{"compound": "Hf1 Pt2 Se6", "space_group": "R-3, rhombohedral", "system": "fixed HfPt2S6 cell", "method": "rVV10", "lowest optical phonon at the zone centre (negative if imaginary) [cm⁻¹]": -57.18}
{"compound": "Au1 H5 K2", "space_group": "I4mm, tetragonal", "method": "DFT (PBEsol)", "remark": "without LO-TO splitting", "top optical phonon [cm-1]": 2027}
{"compound": "Al1 Cd2 Cu1 S4", "space_group": "I-4, tetragonal", "method": "HSE06 hybrid DFT", "calculated band gap [eV]": 2.22}
{"compound": "C2 Cl4 S2", "space_group": "P2_1/c, monoclinic", "system": "at 6 gigapascals", "method": "r2SCAN+D3(BJ)", "calculated band gap [eV]": 2.92}
{"compound": "Bi1 S1 Sb1 Te2", "space_group": "Cm, monoclinic", "system": "-1% [010] uniaxial strain", "method": "HSE06+D3(BJ)", "calculated band gap [eV]": 0.83}
{"compound": "NiPt", "space_group": "R-3m", "system": "+2.25% biaxial strain in the (10-10) plane", "method": "HSE06 hybrid DFT", "remark": "without LO-TO splitting", "top optical phonon [cm-1]": 200}
{"compound": "O3 Pb1 Si1", "space_group": "Pm-3m, cubic", "experiment": "O3 Pb1 Si1 (phase not stated): formation enthalpy -1150.5 kJ/mol, or -2.3848 eV/atom (298 K)", "method": "DFT (PBEsol)", "energy of formation [eV/atom]": -1.94}
{"compound": "B2 Mn2 Si1", "space_group": "Cmmm, orthorhombic", "system": "-0.8% (001) biaxial strain", "method": "DFT (PBEsol)", "calculated band gap [eV]": 0.00}
{"compound": "N4 Zr3", "space_group": "R-3m, rhombohedral", "method": "r2SCAN meta-GGA", "lowest optical phonon at the zone centre (negative if imaginary) [cm⁻¹]": 79.92}
{"compound": "La1 Mn1 O6 Sb1", "space_group": "P312, trigonal", "method": "PET-OMat-S (machine-learned potential)", "volume [Å³/atom]": 13.6}
{"compound": "Cu1 Sn4", "space_group": "Ccce, orthorhombic", "system": "-2% [010] uniaxial strain", "method": "r2SCAN meta-GGA", "volume [Å³/atom]": 23.7}
{"compound": "Al1 Cd1 In1 Te4", "space_group": "I-4, tetragonal", "system": "fixed ZnInAlTe4 cell", "method": "HSE06 hybrid DFT", "calculated smallest direct gap [eV]": 2.079}
{"compound": "H1 Na1 Se1", "space_group": "P2_1/m, monoclinic", "method": "DFT-LDA", "bulk modulus [GPa]": 24}
{"compound": "O4 Si1 Sr2", "space_group": "P2_1/m, monoclinic", "method": "HSE06 hybrid DFT", "elastic Debye temperature [K]": 330.5}
{"compound": "MnRh2Ti", "space_group": "Fm-3m", "system": "on the lattice of MnRh2Ga", "method": "SevenNet-0 (machine-learned potential)", "remark": "without LO-TO splitting", "top optical phonon [cm-1]": 192}
{"compound": "B19 MoRh", "space_group": "Pmma", "system": "+1.2% uniaxial strain along [010]", "method": "DFT (PBEsol)", "remark": "without LO-TO splitting", "top optical phonon [cm-1]": 223}